Computed values

Within r2SCAN+rVV10, Mn_i in In4AsP3 [P-43m] (chemically ordered alloy) is found to have a distance between Mn and its nearest neighbor P in the +2 charge state of 2.49 Å.